Crystal	Symmetry	Functional	Theoretical lowest direct band gap minus fundamental band gap from the optimally tuned hybrid [eV]
wurtzite BAs	P63mc	an optimally tuned hybrid (PBE-based, with a spin-orbit correction)	1.17
Tl2HgS4	I-4	an optimally tuned hybrid (PBE-based, with a spin-orbit correction)	0.00